DFT results

r2SCAN run on WTi₂Si₂C₅ (R3m, rhombohedral), neutral Si_W center, 40-atom supercell, elemental reference states finished: E_f = -0.85 eV
r2SCAN+rVV10 run on Cr₄GeSe₈ (F4̄3m, cubic), neutral Se_Cr center, 26-atom supercell, elemental reference states (remark: doubtful: it includes the strain energy of another functional's geometry) finished: E_f = 2.74 eV
r2SCAN+D3(BJ)+SOC run on Ta₂Mo₃ (I4/mmm, tetragonal), neutral V_Mo center (8-fold site), Mo-rich limit, 25-atom supercell (remark: doubtful: it includes the strain energy of another functional's geometry) finished: E_f = 3.74 eV
PBEsol run on Zr₃AuC (Cmcm, orthorhombic), neutral V_Zr center (15-fold site), 30-atom supercell, elemental reference states finished: E_f = 4.43 eV
WC run on ordered In₀.₂₅Al₀.₇₅P (Pm, monoclinic), neutral Hᵢ center, 32-atom supercell, elemental reference states (remark: doubtful: it includes the strain energy of another functional's geometry) finished: E_f = 1.40 eV
r2SCAN+rVV10 run on Sb₆SSe₃Te₅ (P1, triclinic), neutral V_Se center (site 2 of 3), 30-atom supercell, elemental reference states (remark: doubtful: it includes the strain energy of another functional's geometry) finished: E_f = 1.40 eV
HSE06 run on K₂Zn₃O₄ (C2/c, monoclinic), neutral V_Zn center (site 1 of 2), 36-atom supercell, elemental reference states (remark: doubtful: it includes the strain energy of another functional's geometry) finished: E_f = 5.74 eV
r2SCAN run on CaMg2AsSb (P3m1), neutral Mg-on-Ca antisite, 45-atom cell, from the pure elements finished: E_f = 2.09 eV
HSE06 run on La₂ScRh₄P₃ (P4̄m2, tetragonal), neutral Sc_Rh center (site 1 of 3), 30-atom supercell, elemental reference states (remark: doubtful: it includes the strain energy of another functional's geometry) finished: E_f = 0.26 eV
PBEsol run on Ge7Si (Pm), neutral Ge vacancy (site 2 of 7), 32-atom cell, Si-rich finished: E_f = 2.42 eV
r2SCAN+rVV10 run on Zn3Al2O6 (R3m), neutral Zn vacancy (site 2 of 3), 44-atom cell, from the pure elements (remark: doubtful: it includes the strain energy of another functional's geometry) finished: E_f = 6.00 eV
PBEsol run on Y₂ZrInO (P4/mmm, tetragonal), neutral V_Y center, 30-atom supercell, elemental reference states finished: E_f = 1.57 eV
PBEsol run on SrCuTeO6 (P312), neutral O vacancy, 27-atom cell, from the pure elements finished: E_f = 0.45 eV
PBEsol run on Ba₂CaPt₇B₂ (C2/m, monoclinic), neutral Ca_Pt center (13-fold site), 36-atom supercell, elemental reference states finished: E_f = 1.97 eV
r2SCAN+D4 run on In₂BiSbTe₄ (P2/m, monoclinic), neutral V_Te center (next to 1 Bi, 3 In and 2 Sb), 32-atom supercell, elemental reference states (remark: doubtful: it includes the strain energy of another functional's geometry) finished: E_f = 0.91 eV
PET-MAD-S 1.6 (machine-learned potential) run on La₂Pd₄AuSb₃ (P4̄m2, tetragonal), neutral Auᵢ center, 30-atom supercell, elemental reference states finished: E_f = 1.04 eV
PBEsol run on Pd₃Ni (P4/mmm, tetragonal), neutral V_Ni center, Pd-rich limit, 32-atom supercell finished: E_f = 1.21 eV
PET-MAD-S 1.6 (machine-learned potential) run on Ti7Nb3Ga3Sb3 (P-62m), neutral Ga-on-Sb antisite, 32-atom cell, from the pure elements finished: E_f = 0.05 eV
r2SCAN run on HfTi₂SiO₈ (Imm2, orthorhombic), neutral Si_Ti center (site 1 of 2), 48-atom supercell, elemental reference states (remark: doubtful: the cell's symmetry or starting geometry may have kept it from a lower structure) finished: E_f = 2.09 eV
PBEsol run on ScSeS (P1̄, triclinic), neutral V_S center, 36-atom supercell, elemental reference states finished: E_f = 1.85 eV
SevenNet-0 (machine-learned potential) run on ordered ScHf₀.₅Zr₂Ti₀.₅ (P4/mmm, tetragonal), neutral V_Zr center, 32-atom supercell, elemental reference states finished: E_f = 1.66 eV
r2SCAN run on AgCu₄AuSn₂ (Amm2, orthorhombic), neutral Cu_Au center, 32-atom supercell, elemental reference states finished: E_f = 0.19 eV
PBEsol run on ordered Hf₀.₃₇₅Zr₀.₅Ti₀.₁₂₅N (Cm, monoclinic), neutral V_N center (site 8 of 8), 48-atom supercell, elemental reference states finished: E_f = 3.39 eV
HSE06 run on Ta₂W₂MoRu₅ (P2/m, monoclinic), neutral V_Ru center (next to 2 Mo, 5 Ru, 2 Ta and 4 W), 30-atom supercell, elemental reference states (remark: doubtful: it includes the strain energy of another functional's geometry) finished: E_f = 2.86 eV